| formula | case | theory | remark | result |
|---|---|---|---|---|
| amorphous In-Ga mixed oxide with a molar In-to-Ga ratio of 3:1 | O atom (bonded to 4 In; 2.28 Å from the defect) at interstitial H (charge -1; as H on metal; nearest metals In at 1.7 Å, In at 2.0 Å, In at 3.0 Å, In at 3.3 Å and In at 3.4 Å) | r²SCAN | such values missed their lab check; a learned potential made the glass; usually not the lowest form at this charge | C_Q(¹⁷O) -2.05 MHz; asymmetry parameter η of the electric field gradient tensor 0.09 |
| amorphous In-Ga-Zn oxide (In:Ga:Zn = 2:1:3) | O atom (bonded to 1 In and 2 Zn; 3.66 Å from the defect) at interstitial H (charge +1; as a hydroxyl; nearest metals Zn at 2.6 Å, Ga at 2.8 Å, In at 2.8 Å, In at 2.8 Å and Ga at 2.9 Å) | r²SCAN | such values missed their lab check; a learned potential made the glass; includes a lasting rearrangement of the glass | C_Q(¹⁷O) 5.12 MHz; asymmetry parameter η of the electric field gradient tensor 0.50 |
| amorphous 1:4:1 indium-gallium-zinc oxide | O atom (bonded to 2 Ga and 1 Zn; 3.65 Å from the defect) at interstitial H (charge +1; as a hydroxyl; nearest metals Ga at 2.4 Å, Zn at 2.5 Å, In at 2.6 Å, In at 2.8 Å and Zn at 3.4 Å) | HSE06 on r2SCAN geometries | such values missed their lab check; a learned potential made the glass | C_Q(¹⁷O) 5.98 MHz |
| amorphous In-Zn mixed oxide with a molar In-to-Zn ratio of 2:1 | O atom (bonded to 3 In; 2.64 Å from the defect) at an O vacancy holding one H (charge -1; as H on metal; the missing O was bonded to 3 In; nearest metals In at 1.7 Å, In at 2.3 Å, In at 2.5 Å, In at 3.0 Å and In at 3.0 Å) | LAK on r2SCAN geometries | such values missed their lab check; a learned potential made the glass; the structure isn't a minimum in HSE06; it may ionize in a larger cell; metals trap two of the electrons, and in HSE06 such forms are almost never as stable as charge +1 | C_Q(¹⁷O) 4.61 MHz |
| amorphous In-Ga-Zn oxide (In:Ga:Zn = 2:1:2) | O atom (bonded to 2 In and 2 Zn; 3.07 Å from the defect) at an O vacancy with one H 3.5 Å away (charge -1; as H on metal; the missing O was bonded to 1 In, 1 Ga and 1 Zn; the metals nearest to the vacant site are Zn at 1.7 Å, In at 1.9 Å, In at 2.4 Å, Zn at 3.3 Å and In at 3.4 Å) | r²SCAN | such values missed their lab check; a learned potential made the glass; it may ionize in a larger cell; metals trap two of the electrons, and in HSE06 such forms are almost never as stable as charge +1 | C_Q(¹⁷O) -1.83 MHz; asymmetry parameter η of the electric field gradient tensor 0.31 |
| amorphous Ga-Zn mixed oxide with a molar Ga-to-Zn ratio of 1:1 | O atom (bonded to 3 Ga and 1 Zn; 3.44 Å from the defect) at an O vacancy (charge 0; the missing O was bonded to 1 Ga and 3 Zn; nearest metals Zn at 1.5 Å, Zn at 1.6 Å, Zn at 1.9 Å, Ga at 1.9 Å and Zn at 3.7 Å) | r²SCAN | such values missed their lab check; a learned potential made the glass | C_Q(¹⁷O) -2.99 MHz; asymmetry parameter η of the electric field gradient tensor 0.60 |
| Ga2O3 in the amorphous state | O atom (bonded to 3 Ga; 2.70 Å from the defect) (the lower in coupling of 2 such) at interstitial H (charge -1; as H on metal; nearest metals Ga at 1.6 Å, Ga at 2.0 Å, Ga at 2.7 Å, Ga at 2.9 Å and Ga at 2.9 Å) | r²SCAN | such values missed their lab check; a learned potential made the glass; usually not the lowest form at this charge | C_Q(¹⁷O) 5.22 MHz; asymmetry parameter η of the electric field gradient tensor 0.74 |
| amorphous In-Ga-Zn oxide (In:Ga:Zn = 3:2:1) | O atom (bonded to 3 In and 1 Ga; 2.86 Å from the defect) at an O vacancy holding two H (charge +2; as one H on metal and a hydroxyl; the missing O was bonded to 2 In and 1 Ga; nearest metals In at 2.0 Å, In at 2.1 Å, Ga at 2.8 Å, Ga at 3.0 Å and Ga at 3.4 Å) | LAK on r2SCAN geometries | such values missed their lab check; a learned potential made the glass | C_Q(¹⁷O) 3.34 MHz |